DFT results

## the reaction Al(acac)(CH3)2* → Al(CH3)2* + acac* on Ru(0001), acac: acetylacetonate
harmonic transition-state theory on RPBE//rev-vdW-DF2 results
remark: only an estimate, as no saddle converged; further bonds break past the saddle
300 °C reverse rate constant per site at unit coverages, log10(k/s⁻¹): 9.1
log10 γ at 300 °C, γ = reaction probability per gas-surface collision: -18.0

## reaction step from MoF6* and BH2* to MoF5* and BH2F* on the Mo(110) facet
harmonic transition-state theory on optB88-vdW//rev-vdW-DF2 results
remark: the same calculation in rev-vdW-DF2 missed its lab check on barriers; the path may rise further; only an estimate, as no saddle converged; further bonds break past the saddle
300 °C reverse rate constant per site at unit coverages, log10(k/s⁻¹): 0.0

## elementary step MoO2I* + * → MoOI* + O* on tetragonal MoSi2(112) with Si termination
harmonic transition-state theory on RPBE//rev-vdW-DF2 results
remark: only an estimate, as no saddle converged
300 °C reverse rate constant per site at unit coverages, log10(k/s⁻¹): 6.5

## elementary step SiClF* → SiCl* + F* on the Si termination of C54-TiSi2(111) at 17.6 nm⁻² Si precoverage, surface cell area 1.36 nm²
harmonic transition-state theory on optB88-vdW//rev-vdW-DF2 results
remark: the same calculation in rev-vdW-DF2 missed its lab check on clean surfaces' barriers; the surface itself rearranges; the layer rearranges into a lower form than its reference; an adsorbed state may be short-lived; the layer has a lower arrangement that the search missed; the search may have missed a lower arrangement of the layer
300 °C reverse rate constant per site at unit coverages, log10(k/s⁻¹): 4.1